Fm-3m CaS(100) on I-4 ZnAl2Se4(001), fit 2 by r2SCAN+rVV10 → work of separation 0.633 J/m², shortest distance across 2.40 Å, interface dipole -2.54 eV